DFT results

Sn3Y4Si (Amm2) by r2SCAN -> enthalpy of formation -0.8 eV atom⁻¹
ReHgO4 (P-1) by r2SCAN -> enthalpy of formation -1.4 eV atom⁻¹
Ti3ZrAs2 (I4mm) by r2SCAN -> enthalpy of formation -1.0 eV atom⁻¹
MoNbLiO6 (R3) by r2SCAN -> enthalpy of formation -2.4 eV atom⁻¹